VTe₄ (space group C2/c) / r2SCAN+D3(BJ) / avg. 1NN shell distance (Te site): 2.687 Å
SnGeSb₄Te₈ (space group Cm) / PBE / avg. 1NN shell distance (Te site): 3.074 Å